Simulation summary

| Formula | Case | Theory | Result |
|---|---|---|---|
| cubic diamond (carbon) | substitutional Mg atom (MgC), μ_tot(q = -1) = 1 μB, μ_tot(q = -2) = 0 μB | HSE06 hybrid DFT | configuration-coordinate difference ΔQ between the q = -1 and q = -2 equilibrium geometries 0.33 amu^½ Å; maximum atomic displacement between charge states -1 and -2 0.05 Å |
| corundum (aluminum oxide) | Ag-for-Al substitution (AgAl), μ_tot(q = 0) = 2 μB, μ_tot(q = -1) = 1 μB | DD-r2SCAN | configuration-coordinate difference ΔQ between the q = 0 and q = -1 equilibrium geometries 1.84 amu^½ Å; maximum atomic displacement between charge states 0 and -1 0.15 Å |